First-principles data

rev-vdW-DF2 gives the reaction Ru(CO)* → Ru* + CO* on Al-terminated RuAl(100) precovered with 16.7 O per nm² (lateral cell area: 1.07 nm²) (remark: this method missed its lab check on clean surfaces' barriers; the layer has a lower arrangement that the search missed; the surface itself rearranges; counts from the reactant's rearranged layer; the top may be too high, as its layer is in a higher form than the reactant's; only an estimate, as no saddle converged) an energy of the transition state less that on the clean surface, both relative to the gas of 0.68 eV.
rev-vdW-DF2 gives the band of the antisymmetric Hf-N stretch of N bonded to two C and Hf (mixed with the rock of CH3 bonded to N; symmetric N-C stretch of CH3 bonded to N; 2 modes per cell) at the reacting site after the step O-H* + Hf(NMe2)4 → O-Hf(NMe2)3* + HNMe2 on Si0.5Ge0.5(100), dimers OH-terminated on Si and H-terminated on Ge, alternating sides along the row (A_cell = 1.2 nm²) (remark: one random arrangement of the alloy; the product may have lower forms) a harmonic wavenumber (intensity-weighted mean) of 526 cm-1.
DD-PBE0 on HSE06 geometries predicts that Ag on Ga's site in wurtzite GaN [P63mc] (charge 0, spin 1, about Cs symmetry) has a net spin on all the Ag atoms of 0.46 electrons, a net spin on all the Ga atoms of 0.01 electrons and a net spin on all the N atoms of 1.53 electrons.
optB88-vdW//rev-vdW-DF2 predicts that CH3O-precovered (7.8 nm⁻²), Si-terminated NbSi2(10-12) with adsorbed SiH3SiH2SiH2 (lateral cell area: 1.53 nm²) (remark: the same calculation in rev-vdW-DF2 missed its lab check on clean surfaces; the surface itself rearranges; the layer rearranges into a higher form than its reference, and a lower one may exist) has a formation energy (against SiH4(g) and H2(g)) of 0.34 eV.